Computed values

Within r2SCAN ΔSCF on r2SCAN+rVV10 geometries, an O atom (in C7H12HfNO2; bonded to O and Hf) of the adsorbed product of the step O-Hf(C5H5)(NMe2)2* + H2O2 → O-Hf(C5H5)(NMe2)(OOH)* + HNMe2 (earlier: HfCp(NMe2)3 binds at O-H and loses NMe2 as HNMe2) on hydroxylated α-cristobalite SiO₂(101) (single silanols, 4.9 OH/nm²) (surface concentration Γ = 0.61 nm⁻²) (remark: not checked against measurements; the product may have lower forms; less sure, as electrons probably drifted into a level that the hole pulls down) is found to have an O 1s XPS chemical shift vs. O bonded to both H and O in the free H₂O₂ molecule of -3.03 eV and a final-state (screening) part of the O 1s shift (relative to O bonded to H and O in gaseous H2O2) of -2.65 eV.
An O atom (bonded to 3 Al at 1.73 to 2.01 Å; 1.4 Å from the defect's centre; 2.3 Å into the amorphous Al2O3 from the interface) at an O vacancy with added 2 H (charge +2; 1.4 Å into the amorphous Al2O3 from the interface) in a stack of amorphous Al₂O₃ on an amorphous InGaZn₄O₇ substrate was studied in r2SCAN ΔSCF on HSE06 geometries (remark: atoms' shifts narrowly missed their lab check; one small model of the interface; includes a wider rearrangement of the stack; includes this model's interface dipole), where its O 1s CLS vs. mean BE inside defect-free a-InGaZn₄O₇ equals 1.12 eV.
Within HSE06 ΔSCF on r2SCAN+rVV10 geometries, an O atom (bonded to H and C, and to Ga of the surface; donating an H bond to O) of intact adsorbed EtOH on OH-terminated amorphous InGaZnO₄ (6.9 OH nm⁻²) (surface concentration Γ = 0.86 nm⁻²) (remark: not checked against measurements; one small patch, and a learned potential made the glass; the surface is metastable, as it has a lower form) is found to have a core-level O 1s binding-energy shift (relative to O bonded to H and C in gaseous EtOH) of -1.22 eV.
An O atom (bonded to C, and to Al of the surface) of intact adsorbed acetic acid on OH-terminated amorphous Al₂O₃ (7.2 OH nm⁻²) (surface concentration Γ = 0.90 nm⁻²) was studied in r2SCAN ΔSCF on r2SCAN+rVV10 geometries (remark: not checked against measurements; one small patch, and a learned potential made the glass; the surface is metastable, as it has a lower form), where its EB(O 1s) − EB(O 1s, O bonded to C in AcOH gas) equals -0.04 eV, its O 1s CLS in the initial-state approximation, relative to O bonded to C in isolated AcOH molecules equals 1.06 eV and its final-state component ΔE_final of the O 1s shift from O bonded to C in AcOH gas equals -1.10 eV.
An O atom (in ClMoO2; bonded to Mo, and to Si and Ti of the surface) of reacted MoO2Cl2 (split into ClMoO2 (on Si and Ti) and Cl (on Ti)) on clean C54-TiSi₂(001) (surface concentration Γ = 0.64 nm⁻²) was studied in PBEsol ΔSCF on r2SCAN+rVV10 geometries (remark: not checked against measurements; the thin slab distorts; the surface is metastable, as it has a lower form; other products may be lower), where its O 1s BE shift (after adding the work function of the surface without adsorbates, reference: O attached to Mo in MoO₂Cl₂ vapor) equals -3.91 eV.
An O atom (bonded to 4 Hf at 2.13 to 2.26 Å; 3.3 Å from the defect's centre; 5.1 Å into the monoclinic HfO2 from the interface) at interstitial H (charge +1; 4.8 Å into the monoclinic HfO2 from the interface) in a stack of monoclinic HfO2(001) on amorphous SiO2 was studied in r2SCAN ΔSCF on HSE06 geometries (remark: atoms' shifts narrowly missed their lab check; one small model of the interface), where its O 1s XPS chemical shift from the mean line inside the monoclinic HfO₂ layer of the defect-free stack equals 0.44 eV.
An O atom (of a hydroxyl; neighbours Ga at 1.95 Å (which has 5 O), Ga at 1.99 Å (6 O), Zn at 2.38 Å (5 O); H at 0.973 Å; 0.97 Å from the defect) at an O vacancy holding two H (charge +2; as one H on metal and a hydroxyl; the missing O was bonded to 4 In; nearest metals In at 2.0 Å, In at 2.3 Å, In at 2.4 Å, In at 2.7 Å and In at 3.6 Å) in amorphous In-Ga-Zn oxide (In:Ga:Zn = 2:1:1) was studied in r2SCAN ΔSCF (remark: a learned potential made the glass; without the cell's charged background, about 0.2 eV higher per unit of positive charge), where its O 1s XPS binding energy shift vs. the mean over O atoms in the defect-free film equals 2.13 eV.
Within HSE06 ΔSCF, an O atom (bonded to 2 Si at 1.62 to 1.63 Å with an angle of 147°; 3.2 Å from the defect's centre; 3.8 Å into the amorphous SiO2 from the interface at the Si face (0001) of 4H-SiC) at a Si dangling bond (backed by three O) (charge 0; spin moment 1 μB; 4.6 Å into the amorphous SiO2 from the interface at the Si face (0001) of 4H-SiC) in a stack of SiO₂ on 4H-SiC(0001) and (000-1) (remark: atoms' shifts narrowly missed their lab check; one small model of the interface; the mean of any spin-split line) is found to have an O 1s CLS vs. mean BE inside defect-free a-SiO₂ of -0.16 eV.